First-principles data

Crystal & Symmetry & Theory & Calculated density [g/cm3] & Atomization energy per atom [eV per atom] \\
\hline
Hf3TiO8 & Fmm2 & DFT (r2SCAN) & 9.04 & 7.52 \\